First-principles data

- KLiCe2O5 [I4/mcm], (213) surface: r2SCAN surface energy γ 0.77 J m⁻²
- monoclinic Ta$_{12}$CrO$_{33}$ (20$\bar{1}$) surface [C2, No. 5], non-spin-polarized: r2SCAN (remark: may be polar) surface energy γ 1.16 J m⁻²